Computed values

When interstitial Si in zinc-blende SiGe [F-43m] (an ordered alloy, charge -1, spin 1/2, about C1 symmetry, nucleus: Si with 4 Ge at 2.40 to 2.41 Å, 2.96 Å from the atom with the most spin, mean of 2 alike) is calculated with PBEsol on HSE06 geometries (remark: the state is in doubt; probably depends on the cell's size; the isotropic part lacks core polarization), the isotropic hyperfine interaction with the ²⁹Si nucleus is -80.1 MHz and the anisotropic ²⁹Si hyperfine constant b (A∥ = a + 2b) is -1.65 MHz.
We ran r2SCAN on HSE06 geometries on the (Crᵢ–Al_Si) defect complex in Si (charge 0, spin 5/2, about C3v symmetry, nucleus: Si with 4 Si at 2.35 to 2.36 Å, 4.56 Å from the atom with the most spin, mean of 3 alike) (remark: the isotropic part lacks core polarization) and found that its isotropic hyperfine interaction with the ²⁹Si nucleus is -3.64 MHz and its anisotropic ²⁹Si hyperfine constant b (A∥ = a + 2b) is -0.18 MHz.